Calculated properties

[LAK] GeSiO4 (space group P3), P3 order with 50% unlike pairs (remark: doubtful: it includes the strain energy of another functional's geometry): ΔE vs. P321 order = 1.928 meV/atom